First-principles data

Task: estimate the r²SCAN result for Ru3Ni3Ge2Si2 [Cm] (+1% biaxial strain in the (010) plane, other dimensions held).
Answer: mean NN distance 2.368 angstrom, minimum first-shell coordination distance d_min of Ru 2.403 angstrom and largest Ru–ligand distance in the first coordination shell 3.283 angstrom